Calculated properties

When hexagonal Ba$_{2}$Zn$_{2}$SiSn (P$\bar{6}$m2) is calculated with r2SCAN meta-GGA, the density of states within about 0.2 eV of the Fermi energy is 0.242 states/eV per atom.
We ran DFT (PBEsol) on hexagonal ZrSe (P6$_{3}$/mmc) and found that its cell length a is 3.475 Å, its lattice parameter c is 7.370 Å, its D$_{calc}$ is 7.332 g cm⁻³ and its nearest-neighbor distance averaged over all atoms is 2.724 Å.